First-principles data

Formula; Space group; System; Method; Result; experiment
CsI6K5O18; P1, no. 1; NM calculation; r²SCAN; "density 4.18 g/cm³; cohesive energy 3.12 eV/atom"; -
GeHg2S4; I-4, no. 82; -; r2SCAN+rVV10; "density 6.13 g/cm³; energy above competing phases 5 meV/atom; cohesive energy 2.85 eV/atom"; -
ThZr2Ir3Sb3; Imm2; -; r2SCAN+D4; "density 11.16 g/cm³; energy above competing phases 37 meV/atom"; -
Br2Hg3Te2; I213, no. 199; -; r²SCAN; "density 7.34 g/cm³; energy above competing phases -49 meV/atom; cohesive energy 1.66 eV/atom"; density = 7.59 g/cm³ (cubic, calculated from X-ray cell)
Lu3SbSe6; Fdd2, no. 43; -; r2SCAN+rVV10; "density 6.82 g/cm³; energy above competing phases 23 meV/atom; cohesive energy 4.90 eV/atom"; -
B2Mg2Ni5; R-3m, no. 166; -; r²SCAN; "density 6.03 g/cm³; energy above competing phases 34 meV/atom; cohesive energy 4.63 eV/atom; states at Fermi level 0.47 per eV per atom"; -
CsNbB2O6; Pmn21; -; r²SCAN; "density 3.86 g/cm³; energy above competing phases -18 meV/atom; cohesive energy 6.37 eV/atom"; -
YBi2O4I; P4/mmm; -; r2SCAN+rVV10; "density 7.97 g/cm³; energy above competing phases -68 meV/atom; cohesive energy 4.94 eV/atom"; -
ThRh2P2; P4/nmm; -; GGA-PBEsol; "density 10.19 g/cm³; states at Fermi level 0.64 per eV per atom"; -
Ba4Cl2O3; P-3m1, no. 164; -; r²SCAN; "density 4.47 g/cm³; energy above competing phases 65 meV/atom; cohesive energy 4.93 eV/atom"; -
half-Heusler RuSbZr; -; -; r2SCAN+rVV10; "density 8.34 g/cm³; energy above competing phases 78 meV/atom; cohesive energy 5.78 eV/atom; states at Fermi level 1.31 per eV per atom"; -
AsOYZn; P4/nmm, no. 129; -; r²SCAN; "density 5.91 g/cm³; energy above competing phases -27 meV/atom; cohesive energy 4.86 eV/atom"; -
BiLiO3; C2/m, no. 12; -; r2SCAN+rVV10; "density 6.96 g/cm³; energy above competing phases 37 meV/atom; cohesive energy 3.91 eV/atom"; -
Lu2MgTe4; Fd-3m, no. 227; -; r2SCAN+rVV10; "density 6.29 g/cm³; energy above competing phases 4 meV/atom; cohesive energy 4.40 eV/atom"; -
As3IO4; P2/c, no. 13; -; r²SCAN; "density 4.98 g/cm³; cohesive energy 3.63 eV/atom"; -
O7S2Sn; P3, no. 143; -; r²SCAN; "density 3.43 g/cm³; cohesive energy 4.31 eV/atom"; -